Crystal  Symmetry  Functional  Result
monoclinic As<sub>4</sub>Ba<sub>2</sub>SnZn<sub>2</sub>  C2/m  r2SCAN+rVV10  occupation n_5p per Ba atom 6.0; occupied Ba 5p band centre relative to E<sub>F</sub> -13.42 eV; occupation n_3d per Zn atom 10; occupied Zn 3d band centre relative to E<sub>F</sub> -7.28 eV; occupation n_5s per Sn atom 1.8; occupied Sn 5s band centre relative to E<sub>F</sub> -6.28 eV
orthorhombic InSi<sub>3</sub>Y<sub>4</sub>  Pmm2  DFT (r2SCAN)  ε<sub>2</sub>^inter(0.5 eV) 25; ε<sub>2</sub>^inter(0.75 eV) 26; ε<sub>2</sub>^inter(1 eV) 20; ε<sub>2</sub>^inter(1.25 eV) 14; ε<sub>2</sub>^inter(1.5 eV) 10; ε<sub>2</sub>^inter(2 eV) 12
rhombohedral AgBa<sub>2</sub>Rh  R3m  r2SCAN+rVV10  ε<sub>2</sub>^inter(3 eV) 6.7; ε<sub>2</sub>^inter(5 eV) 2.6
triclinic Cl<sub>8</sub>Hg<sub>2</sub>KMn  P-1  r2SCAN+U+rVV10  computed minimum direct band gap 1.28 eV; bandgap calculated with spin–orbit coupling (SOC) 1.21 eV
monoclinic Br<sub>5</sub>Cs<sub>2</sub>Tl<sub>3</sub>  C2/m  hybrid DFT (HSE06)  computed minimum direct band gap 3.58 eV; bandgap calculated with spin–orbit coupling (SOC) 3.35 eV; computed E<sub>g</sub>^dir (with SOC) 3.41 eV
tetragonal AgPdSn<sub>4</sub>  P4/mmm  DFT (r2SCAN)  DOS at E<sub>F</sub> with SOC 0.38 per eV per atom
hexagonal GaSnSr  P6<sub>3</sub>/mmc  DFT (r2SCAN)  V<sub>zz</sub>(Ga) 4.48 ×10²¹ V/m²; EFG asymmetry (Ga) 0.00; magnitude of the Ga quadrupole coupling constant 18.5 MHz; highest zero-field quadrupole resonance frequency of the Ga nuclei 9.25 MHz; V<sub>zz</sub>(Sn) -8.69 ×10²¹ V/m²; EFG asymmetry (Sn) 0.00
trigonal F<sub>6</sub>HgRbSc  P312  DFT (r2SCAN)  hole effective mass in the ab plane 10 m_0